DFT results

We ran DFT (r2SCAN) on orthorhombic O5 S1 Si1 in No. 19 and found that its bulk elastic modulus is 107 GPa.

When rhombohedral C16 Sc7 W9 (10-14) in No. 166 is calculated with RPBE, the E_ads(H) from RPBE is -0.35 eV.

We ran DFT (r2SCAN) on hexagonal Lu3 Mo1 Sb2 Y3 in No. 189 and found that its rigidity modulus is 43 GPa and its Young's modulus is 106 GPa.

When Mo2ZnN in P63/mmc is calculated with DFT (PBEsol), the ΔEf is -0.22 eV per atom.

We ran hybrid DFT (HSE06) on rhombohedral C1 Dy2 F2 in No. 166 (remark: 4f levels left out) and found that its calculated band gap is 1.66 eV.

When tetragonal I1 Pd5 Zn1 in No. 123 (face: (0 0 1)) is calculated with r2SCAN, with faces that a learned potential relaxed and DFT didn't, the energy of formation of a 5 nm nanocrystal based on surface slabs optimised with an ML potential instead of DFT is -0.006 eV per atom.

We ran DFT (r2SCAN) on tetragonal Ni2 Si2 Sm1 (103) in No. 139 (NM calculation) and found that its surface energy σ is 1.52 J m⁻².

We ran r2SCAN+rVV10 on orthorhombic Cs5 Ga18 Ge10 La12 in No. 25 and found that its ΔEf is -0.71 eV per atom.

We ran r2SCAN+rVV10 on monoclinic Ba3 F48 P8 Sn1 (121) in No. 8 (remark: perhaps lowered by a distortion) and found that its surface energy σ is 0.23 J m⁻².

When Sr3LuScO6 in R-3c is calculated with DFT (r2SCAN), the mean atomic volume is 14.7 Å³/atom.

We ran DFT (r2SCAN) on cubic Pt3 Tc1 in No. 221 (remark: the magnetic order is undecided) and found that its magnetic moment per atom is 0.83 Bohr magnetons per atom.

We ran DFT-LDA on tetragonal Pd2 Sn1 Th2 in No. 127 and found that its bulk elastic modulus is 125 GPa.

When tetragonal Ca1 Cu11 in No. 141 is calculated with DFT (r2SCAN), the density is 7.72 g/cm^3, the decomposition energy (negative if stable) is 23 meV per atom, the cohesive energy per atom is 3.78 eV per atom and the DOS at EF is 0.30 per eV per atom.

We ran r2SCAN+rVV10 on the (114) surface of MnTaN2 in Cmcm and found that its surface energy σ is 2.40 J m⁻².

We ran DFT (PBEsol) on the (111) surface of La7ThTa7SiO32 in P1 and found that its surface energy σ is 1.01 J m⁻².

We ran DFT (r2SCAN) on rhombohedral La1 Lu1 O3 (02-21) in No. 148 and found that its surface energy σ is 0.85 J m⁻².

We ran DFT (r2SCAN) on the (100) surface of Co2MnAl in Fm-3m and found that its surface energy σ is 2.27 J m⁻².

When rhombohedral In23 Mo1 S48 Sc8 in No. 146 is calculated with DFT (r2SCAN) (remark: the magnetic order is undecided), the max. atomic moment is 1.95 μB, the magnetic polarization J is 0.02 T and the E(lowest non-FM order) − E(FM) is 0.0 meV per magnetic atom.

We ran an estimate of Ce³⁺'s light (r2SCAN+U ΔSCF and a learned potential's force constants, scaled to measurement) on cubic H6 La1 Li1 Rb2 in No. 225 and found that its estimated photon energy of 5d → 4f emission from trivalent cerium is 1.87 eV.

When monoclinic O12 Sc1 Y7 in No. 15 is calculated with DFT (r2SCAN), the mean atomic volume is 14.5 Å³/atom.

We ran DFT (r2SCAN) on Mo26Sn in Im-3m and found that its magnetic moment per atom is 0.00 Bohr magnetons per atom.

When monoclinic Al2 Cu2 Hg1 Te8 Zn3 in No. 5 is calculated with DFT (r2SCAN), the rigidity modulus is 24 GPa and the Young's modulus is 62 GPa.

We ran DFT (PBEsol) on rhombohedral Hf3 Hg2 N5 Pb1 Sc3 in No. 160 and found that its ΔEf is -1.48 eV per atom.

We ran hybrid DFT (HSE06) on rhombohedral KNbO3 in No. 160 and found that its calculated smallest direct gap is 4.63 eV.